Computed values

crystal & space group & system & functional & volume [Å³/atom] \\
\hline
V$_3$Cu & No. 223 & - & BEEF-vdW & 13.2 \\
AuGaO$_2$ & No. 166 & 15 GPa & hybrid DFT (HSE06) & 11.2 \\